As measured, U3O8 (Amm2) has a formation enthalpy of -3572 kJ/mol, or -3.366 eV/atom (298 K). At the OFR2 level, hexagonal U3O8 (initially P-62m) (remark: doubtful: it includes the strain energy of another functional's geometry) shows a formation energy per atom of -3.27 eV/atom.
According to LAK, Ga4As3N in Pm-3m has a formation energy per atom of 0.39 eV/atom.
At the HSE level, CrPt2In in P4/mmm shows a formation energy per atom of -0.58 eV/atom.
According to DFT-LDA, TaSn3S6Se2 in Pm (remark: doubtful: it includes the strain energy of another functional's geometry) has a formation energy per atom of -0.70 eV/atom.
Experimentally, CuCl2 (C2/m) has a formation enthalpy of -220.1 kJ/mol (298 K). At the DFT-LDA level, tolbachite (CuCl2) shows a formation energy per atom of -0.73 eV/atom.
At the HSE level, Hf4FeZn3 in P4/mmm (spins ferromagnetic) (remark: doubtful: it includes the strain energy of another functional's geometry) shows a formation energy per atom of -0.13 eV/atom.
According to SCAN, Sc2SSe2 in Immm (remark: doubtful: it includes the strain energy of another functional's geometry) has a formation energy per atom of -2.00 eV/atom.
At the MACE-MPA-0 (machine-learned potential) level, Sc2Nb2O7 in Fd-3m shows a formation energy per atom of -2.96 eV/atom.